Task: estimate the DFT-r2SCAN result for Al8Mg (I4/mmm).
Answer: Bader partial charge averaged over Mg sites 1.54 e and Bader partial charge averaged over Al sites -0.19 e

Task: estimate the DFT-HSE06 result for NH4FePO4·H2O (Pc).
Answer: maximum magnitude of the atomic-sphere moment μ(Fe) 3.44 μ_B